IrI adsorbed on Al/Ir-terminated IrAl(110)
functional: rev-vdW-DF2
shortest bond from adsorbate Ir to surface Al: 2.36 Å
shortest bond from adsorbate Ir to surface Ir: 2.64 Å
Ir-I bond length within the adsorbate: 2.51 Å